BO₄W [I4₁/amd] was studied in r²SCAN+U, where its calculated band gap equals 2.21 eV.
BiInF8 [C2] was studied in HSE06+D3, where its formation enthalpy equals -2.10 eV per atom.
Within DFT (PBEsol), BaZnAl4Si2 [P4/mmm] is found to have a density ρ of 3.79 g/cm3, an energy above the convex hull of competing phases of 40 meV per atom and a DOS(E_F) of 0.25 per eV per atom.
Within hybrid DFT (HSE06), Mg₄Se₃Te [P4/nmm] is found to have a calculated band gap of 1.80 eV.
Within DFT (r2SCAN), the (011̄2) face of Nb₄S₄Ta [R3m] is found to have a surface formation energy of 1.34 J/m2.
cubic spinel GeO₄Zn₂ was studied in DFT (r2SCAN), where its modulus of rigidity equals 75 GPa and its elastic modulus equals 199 GPa.
Within optB86b-vdW, CuNbS₂ [R3m] is found to have an average volume per atom of 16.3 Å^3/atom.
Ca₅Ga₁₈La₆O₆PdS₃₆ [P1] was studied in hybrid DFT (HSE06), where its calculated SOC-corrected band gap equals 2.54 eV.
orthorhombic Ag₂CrO₄ was studied in hybrid DFT (HSE06), where its calculated E_g^dir equals 2.55 eV.
orthorhombic HNaO was studied in r²SCAN+rVV10, where its E_exf equals 19.3 meV/Å².
Mn₄N₅Sc [P3m1] was studied in DFT (r2SCAN), where its total magnetic moment per atom equals 0.00 Bohr magnetons per atom.
Bi₂₃MoS₆Se₃₀ [Cm] was studied in r²SCAN+rVV10, where its modulus of rigidity equals 17 GPa and its elastic modulus equals 42 GPa.
Within hybrid DFT (HSE06), O₈Pb₅ [R3̄m] is found to have a formation enthalpy of -0.81 eV per atom.
KLiO₅SiTi [P4/nmm] was studied in hybrid DFT (HSE06), where its calculated E_g^dir equals 5.29 eV.
Li₁₀Mg₃N₁₀Zn₇ [Pmn2₁] was studied in DFT (r2SCAN), where its formation enthalpy equals -0.50 eV per atom.
Within r²SCAN+rVV10, the (001) surface of Sn3GeS8 [P2/m] is found to have an E_vac − E_CBM (semilocal DFT) of 5.44 eV and an ionisation energy I at the semilocal level of 6.91 eV.